First-principles data

formula & case & theory & remark & result \\
\hline
Ga-substituted wurtzite Zn0.67Mg0.33O (cation-site fraction 8.33%) with compensating cation vacancies (cation-site fraction 4.17%) & fully relaxed, single Zn26Mg16Ga4O48 SQS, single domain & DFT (PBEsol) & not checked against measurements & elastic constant C11 184 GPa; elastic constant C12 106 GPa; elastic constant C13 94 GPa; elastic constant C33 144 GPa; elastic constant C44 38 GPa \\
polar o-HfO2 co-doped on the cation sublattice with Sc (6.25%) and Mo (3.12%) & 0 GPa, Hf29Sc2MoO64 quasirandom supercell, single configuration, single domain, 1-axis on the long axis, 3-axis on the polarization vector as defined from cubic fluorite & DFT (r2SCAN) & not checked against measurements & elastic constant C11 348 GPa; elastic constant C22 399 GPa; elastic constant C33 396 GPa; elastic constant C23 126 GPa; elastic constant C13 96 GPa; elastic constant C12 128 GPa \\